We ran HSE06+D3(BJ) on a 2D sheet of Bi2PoSe2 in R3m (N = 2 layers) and found that its calculated smallest direct gap is 0.562 eV and its hole mass (harmonic mean over directions) is 0.631 m_e.